Compound  Space group  System  Functional  Remark  Computed band gap [eV]  observed
CrCo4Ga3  P4/mmm  at 16 GPa  HSE06 hybrid DFT  -  0.0  -
MnNiZn6  #139  -  GGA-PBEsol  -  0.0  -
Ir2NiRhAl2  #99  at 5 GPa  revTPSS  -  0.0  -
C7H5Bi  Pc  -  r²SCAN+rVV10  -  1.4  -
LaY5Sc2O12  #1  at 6 GPa  HSE06 hybrid DFT  -  6.2  -
HfNbSnS6  #146  -  DFT-LDA  -  0.0  -
ZrNi2Si2  I4/mmm  +1% biaxial strain in the (001) plane  r2SCAN meta-GGA  -  0.0  -
HfV2C2  R-3m  +3% uniaxial strain along [11-20], other dimensions held  GGA-PBEsol  -  0.0  -
TiZrW2C4  P2/m  -  HISS  -  0.0  -
K3AuSn4  #59  -  HSE06 hybrid DFT  -  1.0  -
Ge7C  #215  -0.8% biaxial strain in the (111) plane  GGA-PBEsol  -  0.0  -
Sc2MnC2  #12  -  AM05  -  0.0  -
AuPd3  #65  at 1.5 GPa  HSE06 hybrid DFT  -  0.0  -
Cr3Pd  #223  -  HSE06 hybrid DFT  -  0.0  -
RbCrSe2O8  #147  on the lattice of RbCrS2O8  LC-ωPBE  -  10.8  -
Cd5OS4  #119  -  GGA-PBEsol  -  0.6  -
Ga3Al5P7As  #160  -  HSE06 hybrid DFT  -  2.2  -
Hf6Zn7  #166  -  TASK  -  0.0  -
Ba2InSbP  #11  -  HSE03  -  0.0  -
Cu4MnTe4  I-42m  -  HSE03  -  0.0  -
Al2Se3S2  #8  +2% uniaxial strain along [010], other dimensions held  r²SCAN0  -  3.7  -
alpha-CO  #198  -  BEEF-vdW  -  6.1  -
In2AlPAs2  #6  -1% uniaxial strain along [001]  r2SCAN meta-GGA  -  1.0  -
Mg2AgF5  #63  -2% biaxial strain in the (001) plane  HSE06 hybrid DFT  -  4.3  -
CaAg2S2  #164  at 10 GPa  evGW@r²SCAN  -  2.3  -
Li4HfS4  #121  -  HSE06 hybrid DFT  -  4.2  -
CsRuO3  #14  -  r²SCAN0  not the ground state; doubtful  3.3  -
LaSb  Pm-3m  on the lattice of LaAs  HSE12s  -  0.0  unstrained LaSb (NaCl type, Fm-3m): band gap = 0 eV (a metal, no gap)
Ge2N2O  #36  +1% uniaxial strain along [010]  PBE0@PBE  -  5.0  -
Sr2FeAsO6  #87  no spin  LDA+U  -  0.0  -
Gd2Au2In  P4/mbm  -  HSEsol  -  0.0  -
Ru2HfVN4  #160  on the lattice of Al2HfVN4  r2SCAN meta-GGA  -  0.0  -